1. tungsten germanide WGe$_2$ (space group I4/mmm), at 600 K: DFT (r2SCAN) (remark: metallic, and in good metals electrons carry most of the heat; by r2SCAN, their part is 27 W/(m K) at 300 K; the lattice part leaves out scattering by electrons, so may be too high) lattice thermal conductivity (a) 7.6 W/(m K), lattice thermal conductivity (b) 7.6 W/(m K), lattice thermal conductivity (c) 8.9 W/(m K)
2. PtTe$_2$F (space group C2/m), at 300 K: r²SCAN+rVV10 lattice thermal conductivity (a) 1.2 W/(m K), lattice thermal conductivity (b) 9.9 W/(m K), lattice thermal conductivity (c) 2.7 W/(m K)